According to PBEsol (partly with r2SCAN force constants) + T-matrix and Boltzmann transport, a vacancy on the N sublattice of wurtzite GaN (+3 charge state, 1 × 10²⁰ defects per cm³, excluding scattering by free carriers, isotropic average) (remark: the same calculation in r2SCAN missed its lab check on dopants that give free carriers; the defect's scattering is probably a little low; a lower structure may have been missed; this charge state may not be the stable one) has a κ_L reduction at 300 K of 60 % and an increase in thermal resistivity at 300 K of 6.6 m K/kW.
At the HSE06 (partly with r2SCAN force constants) + T-matrix and Boltzmann transport level, Mn on Si's site in 3C-SiC in F-43m (charge +1, 2 unpaired electrons, no free-carrier scattering, 1e20 defects/cm³) (remark: the same calculation in r2SCAN missed its lab check on dopants that give free carriers; the defect's scattering is probably a little low; leaves out scattering by the defect's spin or reorientation; may not be converged in the phonon mesh; from a small supercell, whose images affect the defect strongly) shows a κ_L reduction at 300 K of 48 % and an increase in thermal resistivity at 300 K of 1.7 m K/kW.
At the HSE06 (partly with r2SCAN force constants) + T-matrix and Boltzmann transport level, a Se-for-N substitution in β-Si3N4 (N 2c site on the threefold axis, +1 charge state, free-carrier scattering neglected, defect concentration 1 × 10²⁰ cm⁻³, directionally averaged) (remark: the same calculation in r2SCAN missed its lab check on dopants that give free carriers; the defect's scattering is probably a little low; this method makes the pure crystal's conductivity far too high; a defect's relative effect may be much too large) shows a κ_L reduction at 300 K of 58 %.
According to r2SCAN + T-matrix and Boltzmann transport, a S-for-P substitution in zinc-blende AlP in F-43m (N_defect = 1e20 cm^-3, charge state +1, free-carrier scattering omitted) (remark: this method missed its lab check on dopants that give free carriers; the defect's scattering is probably a little low) has a κ_L reduction at 300 K of 7.3 % and an increase in thermal resistivity at 300 K of 0.75 m K/kW.
According to HSE06 (partly with r2SCAN force constants) + T-matrix and Boltzmann transport, a Sn-for-B substitution in cubic BAs (N_defect = 1e20 cm^-3, charge state +1, free-carrier scattering omitted) (remark: the same calculation in r2SCAN missed its lab check on dopants that give free carriers; from a small supercell, whose images affect the defect strongly) has a κ_L reduction at 300 K of 91 % and an increase in thermal resistivity at 300 K of 6.2 m K/kW.
According to HSE06 (partly with r2SCAN force constants) + T-matrix and Boltzmann transport, an Au-for-Al substitution in α-Al2O3 in R-3c (orientationally averaged, 1×10²⁰ cm⁻³ defects in the -2 charge state, Au displaced from the lattice site on relaxation, without phonon–carrier scattering) (remark: the same calculation in r2SCAN missed its lab check on dopants that give free carriers; the defect's scattering is probably a little low) has a κ_L reduction at 300 K of 37 % and an increase in thermal resistivity at 300 K of 16 m K/kW.
According to HSE06 (partly with r2SCAN force constants) + T-matrix and Boltzmann transport, C on In's site in zinc-blende InP in F-43m (neutral, 1 unpaired electron, C relaxed off the site, 1e20 defects/cm³) (remark: the same calculation in r2SCAN missed its lab check; leaves out scattering by the defect's spin or reorientation) has a κ_L reduction at 300 K of 67 % and an increase in thermal resistivity at 300 K of 29 m K/kW.
At the PBEsol (partly with r2SCAN force constants) + T-matrix and Boltzmann transport level, substitutional O in C in Fd-3m (charge state -1, 1 unpaired electron, free-carrier scattering neglected, defect concentration 1 × 10²⁰ cm⁻³) (remark: the same calculation in r2SCAN missed its lab check on dopants that give free carriers; leaves out scattering by the defect's spin or reorientation; rough, as its spin state depends on the k-points) shows a κ_L reduction at 300 K of 72 % and an increase in thermal resistivity at 300 K of 1.1 m K/kW.
At the PBEsol (partly with r2SCAN force constants) + T-matrix and Boltzmann transport level, a La-for-In substitution in GaInZnO4 in R3m (ordered model, q = 0, defect density 1e20 cm⁻³, orientational average) (remark: the same calculation in r2SCAN missed its lab check; the real, disordered material conducts heat much less well; probably a little high, from the phonon mesh) shows a κ_L reduction at 300 K of 12 % and an increase in thermal resistivity at 300 K of 5.9 m K/kW.
According to HSE06 (partly with r2SCAN force constants) + T-matrix and Boltzmann transport, an Au-for-In substitution in bixbyite In2O3 in Ia-3 (indium site of S6 point symmetry, charge q = +2, scattering from mobile carriers omitted, [defect] = 1 × 10²⁶ m⁻³) (remark: the same calculation in r2SCAN missed its lab check on dopants that give free carriers; the defect's scattering is probably a little low) has a κ_L reduction at 300 K of 8.5 % and an increase in thermal resistivity at 300 K of 7.3 m K/kW.
At the r2SCAN + T-matrix and Boltzmann transport level, interstitial C in wurtzite AlN in P63mc (charge +2, no free-carrier scattering, 1e20 defects/cm³, averaged over directions) (remark: this method missed its lab check on dopants that give free carriers; the defect's scattering is probably a little low) shows a κ_L reduction at 300 K of 67 % and an increase in thermal resistivity at 300 K of 6.0 m K/kW.
At the PBEsol (partly with r2SCAN force constants) + T-matrix and Boltzmann transport level, a W-for-Ga substitution in zinc-blende GaAs (1 × 10^20 defects per cm^3, each with charge +1 and 2 unpaired electrons, no phonon scattering by free carriers) (remark: the same calculation in r2SCAN missed its lab check on dopants that give free carriers; the defect's scattering is probably a little low; leaves out scattering by the defect's spin or reorientation) shows a κ_L reduction at 300 K of 41 % and an increase in thermal resistivity at 300 K of 20 m K/kW.
At the r2SCAN + T-matrix and Boltzmann transport level, a S-for-O substitution in monoclinic HfO2 in P21/c (3-fold coordinated O site, q = 0, S off-center after relaxation, defect density 1e20 cm⁻³, orientational average) (remark: this method missed its lab check; the host's anharmonic force constants fit less well than usual) shows a κ_L reduction at 300 K of 15 % and an increase in thermal resistivity at 300 K of 14 m K/kW.
According to PBEsol (partly with r2SCAN force constants) + T-matrix and Boltzmann transport, Ge on In's site in zinc-blende InAs in F-43m (charge +1, no free-carrier scattering, 1e20 defects/cm³) (remark: the same calculation in r2SCAN missed its lab check on dopants that give free carriers; the defect's scattering is probably a little low; the host's gap nearly or wholly closes in this functional) has a κ_L reduction at 300 K of 21 % and an increase in thermal resistivity at 300 K of 13 m K/kW.
According to HSE06 (partly with r2SCAN force constants) + T-matrix and Boltzmann transport, a C-for-P substitution in zinc-blende GaP (N_defect = 1e20 cm^-3, charge state -1, free-carrier scattering omitted) (remark: the same calculation in r2SCAN missed its lab check on dopants that give free carriers; the defect's scattering is probably a little low) has a κ_L reduction at 300 K of 26 % and an increase in thermal resistivity at 300 K of 3.0 m K/kW.
At the PBEsol (partly with r2SCAN force constants) + T-matrix and Boltzmann transport level, a Zn-for-B substitution in BN in F-43m (N_defect = 1e20 cm^-3, charge state -1, free-carrier scattering omitted) (remark: the same calculation in r2SCAN missed its lab check on dopants that give free carriers; the defect's scattering is probably a little low) shows a κ_L reduction at 300 K of 59 % and an increase in thermal resistivity at 300 K of 1.6 m K/kW.
According to HSE06 (partly with r2SCAN force constants) + T-matrix and Boltzmann transport, the Li interstitial in B4 ZnO (+1 charge state, 1 × 10²⁰ defects per cm³, excluding scattering by free carriers, isotropic average) (remark: the same calculation in r2SCAN missed its lab check on dopants that give free carriers; the defect's scattering is probably a little low) has a κ_L reduction at 300 K of 21 % and an increase in thermal resistivity at 300 K of 5.0 m K/kW.
According to PBEsol (partly with r2SCAN force constants) + T-matrix and Boltzmann transport, a Ta-for-Ga substitution in α-Ga2O3 in R-3c (+2 charge state, 1 × 10²⁰ defects per cm³, excluding scattering by free carriers, isotropic average) (remark: the same calculation in r2SCAN missed its lab check on dopants that give free carriers; the defect's scattering is probably a little low) has a κ_L reduction at 300 K of 20 % and an increase in thermal resistivity at 300 K of 16 m K/kW.
At the PBEsol (partly with r2SCAN force constants) + T-matrix and Boltzmann transport level, C on Mg's site in MgO in Fm-3m (charge +2, C relaxed off the site, no free-carrier scattering, 1e20 defects/cm³) (remark: the same calculation in r2SCAN missed its lab check on dopants that give free carriers; the defect's scattering is probably a little low) shows a κ_L reduction at 300 K of 35 % and an increase in thermal resistivity at 300 K of 9.8 m K/kW.
At the HSE06 (partly with r2SCAN force constants) + T-matrix and Boltzmann transport level, substitutional W in diamond cubic Si (defect conc. 1E20/cm³, zero charge, 2 unpaired e⁻) (remark: the same calculation in r2SCAN missed its lab check; leaves out scattering by the defect's spin or reorientation; from a small supercell, whose images affect the defect strongly) shows a κ_L reduction at 300 K of 67 % and an increase in thermal resistivity at 300 K of 12 m K/kW.
According to HSE06 (partly with r2SCAN force constants) + T-matrix and Boltzmann transport, a vacancy on the O sublattice of cassiterite (SnO2) (+2 charge state, 1 × 10²⁰ defects per cm³, excluding scattering by free carriers, isotropic average) (remark: the same calculation in r2SCAN missed its lab check on dopants that give free carriers; the defect's scattering is probably a little low; a lower structure may have been missed; this charge state may not be the stable one) has a κ_L reduction at 300 K of 27 % and an increase in thermal resistivity at 300 K of 7.9 m K/kW.
According to PBEsol (partly with r2SCAN force constants) + T-matrix and Boltzmann transport, a Ru-for-Al substitution in zinc-blende AlAs in F-43m (N_defect = 1e20 cm^-3, charge state +1, free-carrier scattering omitted) (remark: the same calculation in r2SCAN missed its lab check on dopants that give free carriers; the defect's scattering is probably a little low) has a κ_L reduction at 300 K of 48 % and an increase in thermal resistivity at 300 K of 13 m K/kW.